Formula  Symmetry  Case  Theory  Result
Rb2KI2 (rubidium potassium iodide)  P3m1  -  rev-vdW-DF2  V/N 55.4 Å³ per atom
Cd2Au2S3  F222  -  r2SCAN  shear modulus μ 11 GPa; E-modulus 30 GPa
CoBr2 (cobalt bromide)  I-42d  -  r2SCAN+rVV10  shear modulus μ 9 GPa; E-modulus 23 GPa
Co8Ni15B6 (cobalt nickel boride)  Fm-3m  double counting: fixed, bands: pbesol, kelvin: 600  PBEsol+DMFT at 600 K with a fixed double counting, paramagnetic  band gap of the paramagnetic state from DMFT 0.0 eV; m*/m_DFT from DMFT 1.76; electronic specific heat coefficient γ per formula unit from dynamical mean-field theory 215.4 mJ/(mol K²); maximum persistent local magnetic moment along one axis in the paramagnetic state (DMFT) 0.45 μ_B; max. local √⟨m_z²⟩ (DMFT) 1.49 μ_B
ZnBeSe2 (zinc beryllium selenide)  P4_12_12  -  r2SCAN+rVV10  density ρ 4.71 g/cm3; energy above the convex hull of competing phases 73 meV/atom; cohesion energy 3.56 eV per atom
HfAlBO5  P2_1/c  -  r2SCAN  theoretical electronic band gap 4.60 eV
Fe5Si2S  R-3m  -  r2SCAN  formation energy per atom -0.19 eV per atom
CoPdGe (cobalt palladium germanide)  Cmcm  -  r2SCAN  shear modulus μ 52 GPa; E-modulus 141 GPa
WRh3As5 (tungsten rhodium arsenide)  P2_1/c  -  r2SCAN+rVV10  formation energy per atom -0.39 eV per atom
TaV2Be16C10  P4/mmm  -  r2SCAN  density ρ 4.24 g/cm3; cohesion energy 5.57 eV per atom; total DOS at the Fermi energy 0.082 per eV per atom
Cs5Ge2TeS6  P-1  (0 0 1) surface  r2SCAN  γ_surf 0.15 J/m2
La2Cr2B3  C2/m  -  r2SCAN  net magnetization 0.00 μB/atom
HgReCl6 (mercury rhenium chloride)  R-3  -  r2SCAN+rVV10  net magnetization 0.00 μB/atom
Zn3Sb2P4  I212121  -  r2SCAN+rVV10  theoretical smallest valence-to-conduction band separation at the same k-point 0.61 eV
Sr3N2  Ia-3  -  r2SCAN  V/N 23.0 Å³ per atom
2H-MoS2  P63/mmc  -  HSE06  theoretical electronic band gap 1.44 eV